formula	symmetry	method	remark	alloy formation enthalpy from the P4/nmm parent compounds Nb2Se and Nb2Te [meV/atom]
Nb4TeSe	Imma	HISS	doubtful: it includes the strain energy of another functional's geometry	-3.175
Nb8Te3Se	I4mm	HISS	doubtful: it includes the strain energy of another functional's geometry	1.420